First-principles data

H_i at the 90° Al-core Shockley partial in AlAs in F-43m (Burgers vector 1/6⟨112⟩, line along ⟨110⟩, glide plane (111), core structure: glide set, with the double-period reconstruction, one defect per 16.1 Å of line) was studied in dielectric-dependent r2SCAN hybrid on r2SCAN geometries (remark: the same calculation in r2SCAN missed its lab check in Si; includes the potential of a charged line, which depends on the cell), where its defect–dislocation interaction energy at E_F = E_g/2 above the VBM, attraction counted as positive, charge +1 at the core and -1 in bulk equals 2.29 eV.

Mg on Si's site at the C core of the Frank partial of vacancy type in SiC in P63mc (4H polytype, Burgers vector 1/4[0001], line along ⟨11-20⟩, fault plane (0001), lowest core structure found, one defect per 12.3 Å of line) was studied in dielectric-dependent r2SCAN hybrid on r2SCAN geometries (remark: the same calculation in r2SCAN missed its lab check in Si; the clean core has a lower form, which was corrected for; the core shifts or is rebuilt, so it depends on the defects' spacing), where its defect–dislocation interaction energy at E_F = E_g/2 above the VBM, attraction counted as positive, charge -1 at the core and -2 in bulk equals 2.58 eV.

Substitutional Pd (Ta site) at the 1/2⟨111⟩ dislocation of screw character in Ta in Im-3m (Burgers vector 1/2⟨111⟩, line along ⟨111⟩, one defect per 8.5 Å of line) was studied in DFT-PBEsol (remark: the same calculation in r2SCAN missed its lab check; only the best place tried, as it's hardly bound or is repelled), where its dislocation binding energy E_b (E_b > 0 means attraction) equals -0.07 eV.

Within DFT-r2SCAN, H_i at the 30° In-core Shockley partial in InP in F-43m (Burgers vector 1/6⟨112⟩, line along ⟨110⟩, glide plane (111), core structure: glide set, with its core atoms paired along the line, one defect per 16.7 Å of line) (remark: this method missed its lab check in Si; includes the potential of a charged line, which depends on the cell) is found to have a defect–dislocation binding energy for q = +1, positive for attraction of 1.27 eV.

Within HSE06 on r2SCAN geometries, Be_Ga at the Sb core of the 30° Shockley partial dislocation in GaSb in F-43m (Burgers vector 1/6⟨112⟩, line along ⟨110⟩, glide plane (111), core structure: glide set, with its core atoms paired along the line, one defect per 17.3 Å of line) (remark: the same calculation in r2SCAN missed its lab check in Si; includes the potential of a charged line, which depends on the cell; an electronic state is unsure) is found to have a defect–dislocation binding energy for q = -1, positive for attraction of 0.20 eV.

Within DFT-r2SCAN, interstitial As at the Frank partial of interstitial type in Si in Fd-3m (Burgers vector 1/3⟨111⟩, line along ⟨110⟩, fault plane (111), core structure: 5/7 ring, with every atom fourfold, one defect per 15.4 Å of line) (remark: this method missed its lab check) is found to have a defect–dislocation interaction energy at E_F = E_g/2 above the VBM, attraction counted as positive, charge +1 at the core and 0 in bulk of 2.71 eV, a defect–dislocation binding energy for q = +1, positive for attraction of 2.95 eV, a defect–dislocation binding energy for q = 0, positive for attraction of 2.67 eV and a defect–dislocation binding energy for q = -1, positive for attraction of 2.61 eV.

Interstitial Ni at the threading screw (c-type) dislocation in AlN in P63mc (Burgers vector [0001], line along [0001], lowest core structure found, one defect per 10.0 Å of line) was studied in dielectric-dependent r2SCAN hybrid on r2SCAN geometries (remark: the same calculation in r2SCAN missed its lab check in Si), where its defect–dislocation interaction energy at E_F = E_g/2 above the VBM, attraction counted as positive, charge 0 at the core and +1 in bulk equals 5.53 eV.

Si_Ga at the As-core Lomer edge dislocation in AsGa in F-43m (Burgers vector 1/2⟨110⟩, line along ⟨110⟩, glide plane (001), core structure: 5/7 ring, one defect per 16.0 Å of line) was studied in HSE06 on r2SCAN geometries (remark: the same calculation in r2SCAN missed its lab check in Si; includes the potential of a charged line, which depends on the cell; the crystal between the cell's cores is strongly sheared), where its defect–dislocation binding energy for q = +1, positive for attraction equals 0.25 eV.